* bare monoclinic-phase HfO₂ (-111) substrate, F atom (bonded to N; one of 3 alike) of intact adsorbed NF3, adsorbate coverage of 0.76 per nm²: r2SCAN ΔSCF on r2SCAN+rVV10 geometries (remark: not checked against measurements; at best metastable, as a reacted form is lower; less sure, as electrons probably drifted into a level that the hole pulls down) F 1s binding energy minus that of F bonded to N in gaseous NF₃ -1.02 eV, final-state contribution to the F 1s core-level shift relative to F bonded to N in gas-phase NF₃ -1.78 eV